Computed values

rev-vdW-DF2 gives InScCl6 (C2) a calculated lowest direct band-gap energy E_dir of 3.231 eV.
WC predicts that Cs2KInCl4 (Cm, No. 8) has a calculated lowest direct band-gap energy E_dir of 2.902 eV.
GGA-PBEsol gives ScAgO2 (P6_3/mmc, No. 194) a calculated lowest direct band-gap energy E_dir of 2.722 eV.
optB88-vdW gives Ge5H10N2Te2 (C2/c, No. 15) (pressurized to 6 GPa) a calculated lowest direct band-gap energy E_dir of 1.817 eV.
HSE predicts that W2Mo2SeTe7 (P3m1, No. 156) (ε_[1-100] = -1%, uniaxial) has a calculated lowest direct band-gap energy E_dir of 0.866 eV.
HISS predicts that LaHO2 (P2_1/m, No. 11) (fixed TbHO2 cell) has a calculated lowest direct band-gap energy E_dir of 6.464 eV.
HSE predicts that Mg2SnSiN4 (I-42m, No. 121) (pressurized to 1.5 GPa) has a calculated lowest direct band-gap energy E_dir of 3.329 eV and a directionally averaged hole effective mass (harmonic mean) of 1.316 m₀.
GW (G0W0 from HSE06) predicts that CSe2 (P4_2/mnm, No. 136) has a calculated lowest direct band-gap energy E_dir of 4.536 eV.